Computed values

With transition-state theory on r2SCAN+rVV10, we obtain for methoxo(methyl)bis(methylcyclopentadienyl)hafnium adsorbed on amorphous HfO$_2$ surface with an OH density of 6.7 nm⁻² (at a gas pressure of 10 Pa, in a 1.19 nm² simulation cell) (remark: not checked against measurements; one patch of a glass that a learned potential made) a log10 θ$_{eq}$ of the intact molecule at 250 °C, neglecting reactions of -1.2.
Calculations on (1-ethyl-1,4-cyclohexadiene)(ethylbenzene)ruthenium adsorbed on a full inhibitor layer of acetylacetone (enol) (bound by Hacac + NH2* → C5H7O2* + NH3; 3.4 per nm²) on amorphous Si3N4 with 4.3 NH2 and 4.3 NH per nm² (1.16 nm² cell, gas at 10 Pa) with transition-state theory on optB88-vdW//r2SCAN+rVV10 (remark: not checked against measurements; crowded by its periodic images; one patch of a glass that a learned potential made; the slab has a lower form; with estimated vibrations) yield a log10 θ$_{eq}$ of the intact molecule at 250 °C, neglecting reactions of -4.4.
Calculations on Mo(CO)6 adsorbed on a full inhibitor layer of pyrrole (bound by pyrrole → C4H4N* + ½ H2; 4.7 per nm²) on clean W(110) surface (at a gas pressure of 10 Pa, in a 1.48 nm² simulation cell) with transition-state theory on optB88-vdW//r2SCAN+rVV10 (remark: not checked against measurements; with estimated vibrations) yield a log10 θ$_{eq}$ of the intact molecule at 250 °C, neglecting reactions of -5.7.
Calculations on WF6 adsorbed on a full inhibitor layer of aniline (bound by aniline + OH* → C6H6N* + H2O; 4.5 per nm²), less one molecule per cell, on amorphous Al$_2$O$_3$ surface with an OH density of 7.2 nm⁻² (at a gas pressure of 10 Pa, in a 1.11 nm² simulation cell) with transition-state theory on r2SCAN+rVV10 (remark: not checked against measurements; one patch of a glass that a learned potential made; the slab has a lower form; with estimated vibrations) yield a log10 θ$_{eq}$ of the intact molecule at 400 °C, neglecting reactions of -7.7.
Calculations on benzotriazole adsorbed on amorphous SiO$_2$ surface with an OH density of 4.1 nm⁻² (at a gas pressure of 10 Pa, in a 1.45 nm² simulation cell) with transition-state theory on HSE06-D3(BJ)//r2SCAN+rVV10 (remark: not checked against measurements; one patch of a glass that a learned potential made; the slab has a lower form) yield a log10 θ$_{eq}$ of the intact molecule at 250 °C, neglecting reactions of -0.6.
With transition-state theory on rev-vdW-DF2//r2SCAN+rVV10, we obtain for tetrakis(dimethylamido)molybdenum adsorbed on a full inhibitor layer of bis(dimethylamino)dimethylsilane (bound by SiMe2(NMe2)2 → SiC6H17N2* + ½ H2; 2.0 per nm²), less one molecule per cell, on bare Mo(110) (1.54 nm² cell, gas at 10 Pa) (remark: not checked against measurements; the inhibitors move aside, over an unknown barrier; with estimated vibrations) a log10 θ$_{eq}$ of the intact molecule at 250 °C, neglecting reactions of -4.4.
With transition-state theory on rev-vdW-DF2//r2SCAN+rVV10, we obtain for HfI4 adsorbed on a full inhibitor layer of (dimethylamino)trimethylsilane (bound by SiMe3(NMe2) → SiC5H14N* + ½ H2; 1.9 per nm²), less one molecule per cell, on clean Ru(0001) surface (at a gas pressure of 10 Pa, in a 1.57 nm² simulation cell) (remark: not checked against measurements; with estimated vibrations) a log10 θ$_{eq}$ of the intact molecule at 250 °C, neglecting reactions of 0.0.
With transition-state theory on r2SCAN+rVV10, we obtain for (2,4-dimethylpentadienyl)(ethylcyclopentadienyl)ruthenium adsorbed on pristine (100) surface of TiN (at a gas pressure of 10 Pa, in a 1.16 nm² simulation cell) (remark: not checked against measurements) a log10 θ$_{eq}$ of the intact molecule at 250 °C, neglecting reactions of -3.2.
Calculations on tetrakis(dimethylamido)hafnium adsorbed on a full inhibitor layer of benzotriazole (bound by benzotriazole → C6H4N3* + ½ H2; 4.7 per nm²), less one molecule per cell, on clean Cu(111) surface (at a gas pressure of 10 Pa, in a 1.48 nm² simulation cell) with transition-state theory on rev-vdW-DF2//r2SCAN+rVV10 (remark: not checked against measurements; with estimated vibrations) yield a log10 θ$_{eq}$ of the intact molecule at 250 °C, neglecting reactions of -10.9.
Calculations on tricarbonyl(2,3-dimethylbutadiene)ruthenium adsorbed on AlN(0001) with 3/4 ML NH$_2$ and 1/4 ML NH$_3$ on the top-layer Al atoms (at a gas pressure of 10 Pa, in a 1.00 nm² simulation cell) with transition-state theory on rev-vdW-DF2//r2SCAN+rVV10 (remark: not checked against measurements; the polar slab has an unscreened field) yield a log10 θ$_{eq}$ of the intact molecule at 250 °C, neglecting reactions of -9.4.
With transition-state theory on r2SCAN+rVV10, we obtain for MoO2Cl2 adsorbed on a full inhibitor layer of bis(dimethylamino)dimethylsilane (bound by SiMe2(NMe2)2 → SiC6H17N2* + ½ H2; 1.2 per nm²), less one molecule per cell, on clean Pt(111) surface (at a gas pressure of 10 Pa, in a 1.67 nm² simulation cell) (remark: not checked against measurements; with estimated vibrations) a log10 θ$_{eq}$ of the intact molecule at 400 °C, neglecting reactions of -1.7.
Calculations on HfCl4 adsorbed on a full inhibitor layer of trimethoxy(propyl)silane (bound by Si(nPr)(OMe)3 + H* → SiC5H13O2* + CH4O; 2.0 per nm²), less one molecule per cell, on amorphous TiO$_2$ surface with an OH density of 4.1 nm⁻² (at a gas pressure of 10 Pa, in a 1.46 nm² simulation cell) with transition-state theory on ωB97M-V//r2SCAN+rVV10 (remark: not checked against measurements; one patch of a glass that a learned potential made; with estimated vibrations) yield a log10 θ$_{eq}$ of the intact molecule at 250 °C, neglecting reactions of 0.0.